Calculated properties

r2SCAN+D4 gives Cs4Si2As3P (space group Cm, monoclinic) (remark: doubtful: it includes the strain energy of another functional's geometry) a mixing energy relative to Cs2SiP2 and Cs2SiAs2 in the Ibam structure of 1.000 meV per atom.